{"compound": "tetragonal Al3 Hf1", "space_group": "No. 139", "system": "TiAl3-type (D0_22), 0.2 at.% Hf-rich", "method": "PBEsol + transition-state theory with r2SCAN vibrations", "remark": "the same calculation in r2SCAN missed its lab check on diffusion in compounds; a lower path may exist", "local Arrhenius slope −kB ∂ln D/∂(1/T) at 300 °C for net-transport, non-tracer D of Al along c [eV]": 2.73, "lg D of Al parallel to c at 100 °C, mass-transport diffusivity rather than tracer diffusivity, D in cm² s⁻¹": -37.6, "lg D of Al parallel to c at 300 °C, mass-transport diffusivity rather than tracer diffusivity, D in cm² s⁻¹": -24.8, "lg D of Al parallel to c at 400 °C, mass-transport diffusivity rather than tracer diffusivity, D in cm² s⁻¹": -21.2}